CsRbK2OI2 in I4mm, No. 107; GGA-PBEsol; m_e*: 0.33 m₀